Calculated properties

Sc2Rh3Ge5 (C2/c) was studied in a learned potential, on a structure that the potential relaxed and DFT didn't, where its MLIP-relaxed volume (no DFT relaxation) equals 16.59 Å³/atom, its MLFF formation energy E_form of the MLFF-optimised structure without DFT re-optimisation equals -0.680 eV atom⁻¹ and its energy relative to competing phases from a machine-learning potential, on a geometry optimized with the potential but not with DFT equals 91 meV per atom.
Within a learned potential, on a structure that the potential relaxed and DFT didn't, Na3GeO3 (R-3) is found to have a MLIP-relaxed volume (no DFT relaxation) of 14.49 Å³/atom, a MLFF formation energy E_form of the MLFF-optimised structure without DFT re-optimisation of -1.859 eV atom⁻¹ and an energy relative to competing phases from a machine-learning potential, on a geometry optimized with the potential but not with DFT of 49 meV per atom.
Within a learned potential, on a structure that the potential relaxed and DFT didn't, NbTeCl (Pnma) is found to have a MLIP-relaxed volume (no DFT relaxation) of 24.25 Å³/atom, a MLFF formation energy E_form of the MLFF-optimised structure without DFT re-optimisation of -0.997 eV atom⁻¹ and an energy relative to competing phases from a machine-learning potential, on a geometry optimized with the potential but not with DFT of 30 meV per atom.
Co2NiPd (P4/nmm) was studied in a learned potential, on a structure that the potential relaxed and DFT didn't, where its MLIP-relaxed volume (no DFT relaxation) equals 11.89 Å³/atom, its MLFF formation energy E_form of the MLFF-optimised structure without DFT re-optimisation equals 0.008 eV atom⁻¹ and its energy relative to competing phases from a machine-learning potential, on a geometry optimized with the potential but not with DFT equals 41 meV per atom.
Within a learned potential, on a structure that the potential relaxed and DFT didn't, Mn3MoN4 (P-43m) is found to have a MLIP-relaxed volume (no DFT relaxation) of 12.94 Å³/atom, a MLFF formation energy E_form of the MLFF-optimised structure without DFT re-optimisation of -0.337 eV atom⁻¹ and an energy relative to competing phases from a machine-learning potential, on a geometry optimized with the potential but not with DFT of 84 meV per atom.
K2Mn2Mo3O12 (R3m) was studied in a learned potential, on a structure that the potential relaxed and DFT didn't, where its MLIP-relaxed volume (no DFT relaxation) equals 15.97 Å³/atom, its MLFF formation energy E_form of the MLFF-optimised structure without DFT re-optimisation equals -2.104 eV atom⁻¹ and its energy relative to competing phases from a machine-learning potential, on a geometry optimized with the potential but not with DFT equals 59 meV per atom.
Be2Sb2O7 (P-1) was studied in a learned potential, on a structure that the potential relaxed and DFT didn't, where its MLIP-relaxed volume (no DFT relaxation) equals 10.05 Å³/atom, its MLFF formation energy E_form of the MLFF-optimised structure without DFT re-optimisation equals -2.131 eV atom⁻¹ and its energy relative to competing phases from a machine-learning potential, on a geometry optimized with the potential but not with DFT equals -24 meV per atom.
Within a learned potential, on a structure that the potential relaxed and DFT didn't, Ba3Cu2Ge7S18 (P1) is found to have a MLIP-relaxed volume (no DFT relaxation) of 22.46 Å³/atom, a MLFF formation energy E_form of the MLFF-optimised structure without DFT re-optimisation of -0.887 eV atom⁻¹ and an energy relative to competing phases from a machine-learning potential, on a geometry optimized with the potential but not with DFT of 27 meV per atom.
Within a learned potential, on a structure that the potential relaxed and DFT didn't, Li5Mn6O14 (P6_3) is found to have a MLIP-relaxed volume (no DFT relaxation) of 9.80 Å³/atom, a MLFF formation energy E_form of the MLFF-optimised structure without DFT re-optimisation of -2.002 eV atom⁻¹ and an energy relative to competing phases from a machine-learning potential, on a geometry optimized with the potential but not with DFT of 111 meV per atom.
Within a learned potential, on a structure that the potential relaxed and DFT didn't, Mn2H3 (Pm-3m) is found to have a MLIP-relaxed volume (no DFT relaxation) of 7.14 Å³/atom, a MLFF formation energy E_form of the MLFF-optimised structure without DFT re-optimisation of 0.110 eV atom⁻¹ and an energy relative to competing phases from a machine-learning potential, on a geometry optimized with the potential but not with DFT of 130 meV per atom.
Within a learned potential, on a structure that the potential relaxed and DFT didn't, Na3MgNbO5 (P-1) is found to have a MLIP-relaxed volume (no DFT relaxation) of 11.17 Å³/atom, a MLFF formation energy E_form of the MLFF-optimised structure without DFT re-optimisation of -2.546 eV atom⁻¹ and an energy relative to competing phases from a machine-learning potential, on a geometry optimized with the potential but not with DFT of 40 meV per atom.
Within a learned potential, on a structure that the potential relaxed and DFT didn't, La3CoO6 (Cm) is found to have a MLIP-relaxed volume (no DFT relaxation) of 14.78 Å³/atom, a MLFF formation energy E_form of the MLFF-optimised structure without DFT re-optimisation of -3.037 eV atom⁻¹ and an energy relative to competing phases from a machine-learning potential, on a geometry optimized with the potential but not with DFT of 131 meV per atom.
Ti3As4 (I-43d) was studied in a learned potential, on a structure that the potential relaxed and DFT didn't, where its MLIP-relaxed volume (no DFT relaxation) equals 16.70 Å³/atom, its MLFF formation energy E_form of the MLFF-optimised structure without DFT re-optimisation equals -0.648 eV atom⁻¹ and its energy relative to competing phases from a machine-learning potential, on a geometry optimized with the potential but not with DFT equals 206 meV per atom.
Within a learned potential, on a structure that the potential relaxed and DFT didn't, ScCoB (Pnma) is found to have a MLIP-relaxed volume (no DFT relaxation) of 11.91 Å³/atom, a MLFF formation energy E_form of the MLFF-optimised structure without DFT re-optimisation of -0.506 eV atom⁻¹ and an energy relative to competing phases from a machine-learning potential, on a geometry optimized with the potential but not with DFT of 108 meV per atom.
Within a learned potential, on a structure that the potential relaxed and DFT didn't, NiP2H2 (P2_1/c) is found to have a MLIP-relaxed volume (no DFT relaxation) of 11.83 Å³/atom, a MLFF formation energy E_form of the MLFF-optimised structure without DFT re-optimisation of -0.183 eV atom⁻¹ and an energy relative to competing phases from a machine-learning potential, on a geometry optimized with the potential but not with DFT of 82 meV per atom.
Within a learned potential, on a structure that the potential relaxed and DFT didn't, Zr4PtSi4 (C2/m) is found to have a MLIP-relaxed volume (no DFT relaxation) of 16.97 Å³/atom, a MLFF formation energy E_form of the MLFF-optimised structure without DFT re-optimisation of -1.031 eV atom⁻¹ and an energy relative to competing phases from a machine-learning potential, on a geometry optimized with the potential but not with DFT of 10 meV per atom.